Computed values

monoclinic Ge1 O6 Zr2 in C2 / GGA-PBEsol / mean distance from the Zr site to its 4 nearest neighbours 1.983 Å
monoclinic N4 Si2 Zr1 in Pm / GGA-PBE / mean distance from the Zr site to its 4 nearest neighbours 2.029 Å
monoclinic O6 Si2 Zr1 in C2 / GGA-PBEsol / mean distance from the Zr site to its 4 nearest neighbours 1.943 Å
monoclinic Ge1 O8 Si1 Zr2 in C2 / GGA-PBEsol / mean distance from the Zr site to its 4 nearest neighbours 1.943 Å
ZrSi3O8 in C2 / GGA-PBEsol / mean distance from the Zr site to its 4 nearest neighbours 1.949 Å
ZrTiN2Cl2 in Pmm2 / PBE+D3(BJ) (remark: doubtful) / mean distance from the Zr site to its 4 nearest neighbours 2.113 Å
monoclinic Ge1 N8 Si4 Zr1 in Pm / GGA-PBE / mean distance from the Zr site to its 4 nearest neighbours 2.014 Å
ZrGeSiS6 in P2 / GGA-PBE / mean distance from the Zr site to its 4 nearest neighbours 2.397 Å
monoclinic N8 Si5 Zr1 in Pm / GGA-PBEsol / mean distance from the Zr site to its 4 nearest neighbours 1.988 Å
monoclinic O10 Si3 Zr2 in C2 / r2SCAN meta-GGA / mean distance from the Zr site to its 4 nearest neighbours 1.959 Å